Within HSE06, a Si dangling bond (backed by two Si and one O) with added Br near the interface of HfO2/SiO2 on Si(001) (0.6 Å into the Si from interface 1, the upper (001) face of Si against SiO2) (remark: one site in one model; shallow levels aren't counted; a lower structure may be missing) is found to have a stable charge state throughout the Si band gap of 0.00 e.
a normal near-interfacial Si-Si bond (O added) in SiO2-on-Si(001) model 3 (depth in Si = 1.6 Å, relative to interface 1) was studied in TASK (remark: one site in one model; shallow levels aren't counted), where its stable charge state throughout the Si band gap equals 0.00 e.